DFT-PBEsol predicts that Cd_Ga (4-fold site) in Ga3S4 (I41/amd, no. 141) (substituted fraction x = 1/12) has a substitution energy E_sub of -0.4 eV.
DFT-PBEsol predicts that the (110) surface of KAg3Te2 (C2/m) (4.3 Å film) has a γ_surf of 0.3 J/m².
HSE12 gives Ge_P in NbKP2O8 (C2/c, no. 15) (substituted fraction x = 1/8) a theoretical width of the largest electronic gap close to E_F of 3.480 eV, a theoretical HOMO-LUMO energy gap ΔE_HL of 3.480 eV, a total spin magnetic moment of the cell of 1 Bohr magnetons and a highest spin magnetic moment among all atomic sites of 0.745 Bohr magnetons.
DFT-r2SCAN predicts that BaAg2HfSe4 (I222) has an average volume per atom of 28 Å³ per atom.
MACE-MPA-0 (machine-learned potential) predicts that neutral Cu_Co (next to 10 Co and 2 Cu) in CuCo8 (I4/mmm, no. 139) (27-site supercell, μ_Cu at the Cu-rich limit) has an E_form of 0.4 eV.
optPBE-vdW predicts that Sb_Si in wurtzite-kesterite copper zinc silicon sulfide (substituted fraction x = 1/4) has a total spin magnetic moment of the cell of 0.940 Bohr magnetons and a highest spin magnetic moment among all atomic sites of 0.109 Bohr magnetons.
DFT-HSE06 predicts that In4ZnCa (Cmcm, no. 63) (remark: doubtful: it includes the strain energy of another functional's geometry) has a formation energy per atom of -0.2 eV per atom.
PET-OMat-S (machine-learned potential) predicts that the (10-10) face of MnSrCs2Br6 (P-3m1, no. 164) (20.0 Å thin film) has a γ_surf of 0.0 J/m².
DFT-HSE06 predicts that the (001) surface of V11Ir (Immm) (6.2 Å film) has a DOS within ~0.2 eV of E_F of 0.946 states/eV per atom.
DFT-r2SCAN predicts that the (100) face of Al4InP4As (Imm2, no. 44) (7.9 Å thin film) has an ionization energy of 5.7 eV.
DFT-HSE06 predicts that Al2CoTeO8 (Cmmm, no. 65) has a magnetization M of 0.1 μB/atom.
LDA (VWN) predicts that ordered Mg1.5Zn0.5In (P4/mmm, no. 123) has a DOS within ~0.4 eV of E_F of 0.391 states/eV per atom.
DFT-HSE06 predicts that Hg3ZnGe2Te8 (C2, no. 5) has a theoretical band gap E_g of 0.8 eV.
SOGGA predicts that the (010) face of Zr3B4 (Immm, no. 71) (8.8 Å thin film) has a DOS within ~0.2 eV of E_F of 0.506 states/eV per atom.
DFT-PBEsol gives the (110) face of Co2TiSc (Fm-3m, no. 225) (6.4 Å thin film) a γ_surf of 1.9 J/m².
DFT-HSE06 gives neutral La_i in AuNiLa2Mg4 (Amm2, no. 38) (pure-element reservoirs, 32-atom supercell) (remark: doubtful: it includes the strain energy of another functional's geometry) an E_form of 2.6 eV.